Task: estimate the RPBE result for ScBe5 (P6/mmm, #191) (-1% biaxial strain in the (0001) plane).
Answer: density of states N(E) averaged over approximately E_F ± 0.2 eV 0.277 states/eV per atom

Task: estimate the PBE result for Ag2Li (P-62m, #189) (-2.4% uniaxial strain along [1-100]) (remark: doubtful: the k-mesh, or the interpolation on it, may be too coarse).
Answer: density of states N(E) averaged over approximately E_F ± 0.2 eV 0.250 states/eV per atom

Q: What does PBE give for a 2D sheet of indium antimonide (InSb) (remark: doubtful)?
A: The density of states N(E) averaged over approximately E_F ± 0.2 eV is 0.296 states/eV per atom.

Task: estimate the r2SCAN result for Nb2TaN3 (P-3m1, #164) (at 2.5 GPa).
Answer: density of states N(E) averaged over approximately E_F ± 0.2 eV 0.430 states/eV per atom

Q: What does PBEsol give for cubic perovskite MoBaO3 (Pm-3m, #221) (+1% biaxial strain in the (110) plane)?
A: The density of states N(E) averaged over approximately E_F ± 0.2 eV is 0.371 states/eV per atom, the strain energy per atom is 2.252 meV/atom and the direction-averaged in-plane stress σ_ip (positive for tension) is 3.099 GPa.

Q: What does PBE give for lutetium nickel borocarbide (LuNi2B2C) (I4/mmm, #139) (+3.6% biaxial strain in the (110) plane)?
A: The density of states N(E) averaged over approximately E_F ± 0.2 eV is 0.491 states/eV per atom.

Q: What does PBEsol give for ordered Sn0.25Si0.75 (Pmma, #51)?
A: The density of states N(E) averaged over approximately E_F ± 0.2 eV is 0.154 states/eV per atom.

Q: What does revPBE give for B2 RhY?
A: The density of states N(E) averaged over approximately E_F ± 0.2 eV is 0.556 states/eV per atom.

Q: What does revTPSS give for C15 CaPd2 (Fd-3m)?
A: The density of states N(E) averaged over approximately E_F ± 0.2 eV is 0.571 states/eV per atom.

Q: What does r2SCAN give for CdNiO2 (P3m1)?
A: The density of states N(E) averaged over approximately E_F ± 0.2 eV is 0.425 states/eV per atom, the mean magnitude of the group velocity on the Fermi surface is 2.110 10⁵ m/s, the spin polarisation of the electronic states near the Fermi level is -94.19 % and the maximum atom-resolved spin moment is 1.571 μ_B.

Q: What does LDA give for LaGeSn (I-4m2)?
A: The density of states N(E) averaged over approximately E_F ± 0.2 eV is 0.405 states/eV per atom.

Task: estimate the r2SCAN result for Ru3W2 (Fmmm, #69) (on the lattice of W2Mo3).
Answer: density of states N(E) averaged over approximately E_F ± 0.2 eV 1.433 states/eV per atom

Q: What does TPSS give for ordered SrGa1.5Al2.5 (P2, #3) (-3.6% uniaxial strain along [001])?
A: The density of states N(E) averaged over approximately E_F ± 0.2 eV is 0.228 states/eV per atom.

Task: estimate the optB88-vdW result for NiCo2PdO4 (P2/m, #10) (-2.25% biaxial strain in the (100) plane) (remark: doubtful).
Answer: density of states N(E) averaged over approximately E_F ± 0.2 eV 0.218 states/eV per atom

Q: What does r2SCAN give for Ti4C3 (R-3m, #166)?
A: The density of states N(E) averaged over approximately E_F ± 0.2 eV is 0.719 states/eV per atom.

Task: estimate the PBEsol result for CuMg4O5 (I4/mmm, #139) (-2% biaxial strain in the (001) plane).
Answer: density of states N(E) averaged over approximately E_F ± 0.2 eV 0.289 states/eV per atom, strain energy per atom 7.656 meV/atom and direction-averaged in-plane stress σ_ip (positive for tension) -6.794 GPa